Calculated properties

GaAgPdPt in P4mm, lead-for-gallium substitution, 1-in-8 replacement | r2SCAN+SOC (remark: doubtful: it includes the strain energy of another functional's geometry) | substitution energy 2.54 eV
Heusler SnCo$_{2}$Hf in Fm$\bar{3}$m, palladium-for-cobalt substitution, 1-in-16 replacement | DFT (PBEsol) | substitution energy -0.14 eV